When the decomposition Mo((CH3)3CN)2(N(CH3)2)2(a) → Mo((CH3)3CN)(N(CH3)2)2(a) + (CH3)3CN(a) on pre-covered Mo(321), 5.4 CH3 nm⁻² (1.67 nm² surface supercell) is calculated with r2SCAN+rVV10//rev-vdW-DF2 (remark: the same calculation in rev-vdW-DF2 missed its lab check on clean surfaces' barriers; the barrier may be far too high, as the path may not begin at the reactant's lowest pose; the layer rearranges into a higher form than its reference, and a lower one may exist; the search may have missed a lower arrangement of the layer; no saddle was found on the path), the peak energy of the proposed reaction pathway with respect to the gaseous reactant is -1.71 eV.

We ran rev-vdW-DF2 on MoOCl4(ads) → MoCl4(ads) + O(ads) on MoSi2(112) (tetragonal, Si termination, Cl precoverage 6.5 nm⁻²) (1.24 nm² surface supercell) (remark: this method missed its lab check on clean surfaces' barriers; the surface itself rearranges; the layer rearranges into a higher form than its reference, and a lower one may exist; may include a further rebuilding of the surface; the barrier may be far too high, as the top wasn't joined to the reactant; any barrier to entering the layer is left out; no saddle, as the path falls straight to the products) and found that its peak energy of the proposed reaction pathway with respect to the gaseous reactant is -0.62 eV.

When the reaction Al(CH3)2Cl* → Al(CH3)2* + Cl* on Al-terminated Al3Ta(110) precovered with 17.9 Ta per nm² (1.4 nm² cell) is calculated with r2SCAN+rVV10//rev-vdW-DF2 (remark: the same calculation in rev-vdW-DF2 missed its lab check on clean surfaces' barriers; no saddle was found on the path), the peak energy of the proposed reaction pathway with respect to the gaseous reactant is -3.89 eV.

We ran RPBE//rev-vdW-DF2 on the elementary step PtCl2(CO)2* → PtCl(CO)2* + Cl* on the I-precovered (5.7 per nm²) Si-terminated PtSi(011) surface, axes b < a < c (1.58 nm² surface supercell) (remark: the barrier may be far too high, as the top wasn't joined to the reactant; any barrier to entering the layer is left out; no saddle, as the path falls straight to the products) and found that its peak energy of the proposed reaction pathway with respect to the gaseous reactant is 2.14 eV.

When the reaction NiCp(NO)* → Ni(cyclo[CCHCHCHCH])(NO)* + H* on Ni-terminated δ-Ni2Si(100) (axes b < a < c) precovered with 3.8 Cl per nm² (1.05 nm² surface supercell) is calculated with r2SCAN+rVV10//rev-vdW-DF2 (remark: the same calculation in rev-vdW-DF2 missed its lab check on clean surfaces' barriers; the layer rearranges into a higher form than its reference, and a lower one may exist; no saddle was found on the path), the peak energy of the proposed reaction pathway with respect to the gaseous reactant is -1.52 eV and the E_max(covered) − E_max(clean) along the proposed path, each referenced to the gas is 0.70 eV.

When the bond-breaking step RhCl₃* → RhCl₂* + chlorine adatom on rhodium (111) with a preadsorbed C₂H₅ density of 5.0 nm⁻² (in-plane cell area 1.01 nm²) is calculated with optB88-vdW//rev-vdW-DF2 (remark: the same calculation in rev-vdW-DF2 missed its lab check on clean surfaces' barriers; no saddle, and the path may rise further), the peak energy of the proposed reaction pathway with respect to the gaseous reactant is -3.47 eV.

We ran RPBE//rev-vdW-DF2 on the reaction SiCl3CH3* → SiCl2CH3* + Cl* on Si/Ti-terminated Ti5Si3(0001) (remark: the program warned about an electronic state; no saddle was found on the path) and found that its peak energy of the proposed reaction pathway with respect to the gaseous reactant is 0.14 eV.

When the surface reaction O3_ads → O2_ads + O_ads on Ru(0001) with 2.9 × 10¹⁴ cm⁻² of preadsorbed C2H5 (1.02 nm² surface supercell) is calculated with optB88-vdW//rev-vdW-DF2 (remark: the same calculation in rev-vdW-DF2 missed its lab check on clean surfaces' barriers; the layer rearranges into a higher form than its reference, and a lower one may exist; the search may have missed a lower arrangement of the layer; no saddle, as the path falls straight to the products; a reactant or product has no intact minimum), the peak energy of the proposed reaction pathway with respect to the gaseous reactant is -3.42 eV.